compound  space group  method  result
LiUCl5  C2/c  r²SCAN+U  Li–Cl nearest-neighbor distance 2.37 Å; U–Cl nearest-neighbor distance 2.60 Å
Ba$_{3}$Pd$_{4}$Zn$_{2}$  C2/m  r2SCAN  Pd–Zn nearest-neighbor distance 2.58 Å; Ba–Pd nearest-neighbor distance 3.22 Å
Na$_{3}$Sr$_{2}$NpS$_{6}$  C2/m  r²SCAN+rVV10  Np–S nearest-neighbor distance 2.61 Å; Na–S nearest-neighbor distance 2.84 Å; Sr–S nearest-neighbor distance 2.95 Å
Ba$_{2}$BiMgSe$_{5}$  Cmc2$_{1}$  r²SCAN+rVV10  Mg–Se nearest-neighbor distance 2.51 Å; Bi–Se nearest-neighbor distance 2.78 Å; Ba–Se nearest-neighbor distance 3.20 Å
Ta7S12  C2/m  r²SCAN+rVV10  Ta–S nearest-neighbor distance 2.45 Å
NiMo6Te8  P1  r2SCAN  Ni–Te nearest-neighbor distance 2.43 Å; Ni–Mo nearest-neighbor distance 2.61 Å; d$_{NN}$(Mo–Mo) 2.65 Å; Mo–Te nearest-neighbor distance 2.71 Å
TlV$_{3}$S$_{5}$  C2/m  r2SCAN  V–S nearest-neighbor distance 2.29 Å; Tl–S nearest-neighbor distance 3.07 Å
Tl$_{2}$BeGeS$_{4}$  I-4  r2SCAN  Be–S nearest-neighbor distance 2.13 Å; Ge–S nearest-neighbor distance 2.24 Å; Tl–S nearest-neighbor distance 3.14 Å
AgRh$_{5}$S$_{8}$  F-43m  r2SCAN  Rh–S nearest-neighbor distance 2.33 Å; Ag–S nearest-neighbor distance 2.43 Å
RbNaPuBr$_{6}$  P-31c  r²SCAN+rVV10  Pu–Br nearest-neighbor distance 2.76 Å; Na–Br nearest-neighbor distance 2.93 Å; Rb–Br nearest-neighbor distance 3.36 Å
Cu$_{6}$ZnGe  P-6m2  r2SCAN  d$_{NN}$(Cu–Cu) 2.55 Å; Cu–Ge nearest-neighbor distance 2.58 Å; Cu–Zn nearest-neighbor distance 2.58 Å
CsAuPaTe$_{3}$  Cmcm  r²SCAN+rVV10  Au–Te nearest-neighbor distance 2.75 Å; Pa–Te nearest-neighbor distance 3.08 Å; Cs–Te nearest-neighbor distance 3.79 Å
Rb$_{3}$Mg$_{2}$PaSe$_{6}$  C2/m  r²SCAN+rVV10  Mg–Se nearest-neighbor distance 2.79 Å; Pa–Se nearest-neighbor distance 2.79 Å; Rb–Se nearest-neighbor distance 3.38 Å
YTiAs  P4/nmm  r2SCAN  Ti–As nearest-neighbor distance 2.71 Å; Y–As nearest-neighbor distance 2.93 Å
K$_{2}$CrF$_{6}$  P6$_{3}$mc  r²SCAN+U  Cr–F nearest-neighbor distance 1.83 Å; K–F nearest-neighbor distance 2.79 Å
C4H20N4O6P2Zn  P21/c  r²SCAN+rVV10  H–O nearest-neighbor distance 0.98 Å; N–H nearest-neighbor distance 1.02 Å; H–C nearest-neighbor distance 1.09 Å; P–O nearest-neighbor distance 1.51 Å; N–Zn nearest-neighbor distance 2.12 Å